Calculated properties

r2SCAN meta-GGA gives CuMnPd2 in Fm-3m a magnetisation of 0.96 T and a spin polarisation at Fermi level of -10 %. r2SCAN meta-GGA predicts that Lu(OH)3 in R-3 has a nearest neighbours (O–H) of 0.98 Å and a nearest neighbours (Lu–O) of 2.21 Å.